First-principles data

Task: estimate the PET-MAD-S 1.6 (machine-learned potential) result for Al2GaNi2 (P3m1, trigonal) (+3% shear strain between [11-20] and [0001]).
Answer: strain-induced change in total energy 2.976 meV/atom and σ_shear 2.382 GPa